DFT results

clean Si(111)-2×2 with adatoms, reaction In(CH3)3(g) → In(CH3)2* + CH3* (dissociative adsorption; In(CH3)2 goes to the Si rest atom and CH3 to the Si adatom) at an adatom and the nearest rest atom (bare Si and bare Si), 1.54 nm² cell by RPBE//r2SCAN+rVV10 (remark: r2SCAN+rVV10 missed its lab check on barriers) -> Ea (relative to the adsorbed state) 0.04 eV, TS energy vs. separated reactants -0.16 eV, activation energy for the back reaction 1.72 eV
(101)-oriented alpha-cristobalite SiO2 with a silanol number of 4.9 OH/nm2 (all single silanols), reaction O-W(NtBu)2(NMe2)* + H2O → O-W(NtBu)(NHtBu)(NMe2)(OH)* (addition across a double bond; following O-H* + W(NtBu)2(NMe2)2 → O-W(NtBu)2(NMe2)* + HNMe2; the grafted W is bonded to one O of the surface), 1.63 nm² cell by HSE06-D3(BJ)//r2SCAN+rVV10 (remark: not checked against measurements) -> forward barrier from the adsorbed state 0.65 eV, energy of the transition state with respect to the infinitely separated reactants -0.09 eV, backward energy barrier 0.54 eV
otherwise H-covered Ge(001)-2×1, reaction Si2Cl6(g) → SiCl3* + SiCl3* (dissociative adsorption) at the two atoms of one dimer (bare Ge and bare Ge), 2.56 nm² cell by HSE06-D3(BJ)//r2SCAN+rVV10 with a ωB97M-V cluster correction (remark: r2SCAN+rVV10 missed its lab check on barriers; a higher saddle may lie on the way; a lower path may exist; other bonds change too) -> forward barrier from an intermediate state 2.14 eV, TS energy vs. separated reactants 0.28 eV, activation energy for the back reaction 3.01 eV
m-HfO2(-111) surface with mixed hydroxylation, 2.3 bridging and 2.3 terminal OH per nm², reaction O-Zr(C5H5)(NMe2)2* + H2O → O-Zr(C5H5)(NMe2)(OH)* + HNMe2 (co-reactant's ligand exchange; following O-H* + ZrCp(NMe2)3 → O-Zr(C5H5)(NMe2)2* + HNMe2; the grafted Zr is bonded to two O of the surface), 1.31 nm² cell by rev-vdW-DF2//r2SCAN+rVV10 (remark: r2SCAN+rVV10 missed its lab check on barriers; a higher saddle may lie on the way; the barrier may be largely the molecule's release from another site) -> Ea (relative to the adsorbed state) 1.99 eV, TS energy vs. separated reactants 0.82 eV, reverse barrier from the adsorbed products 0.80 eV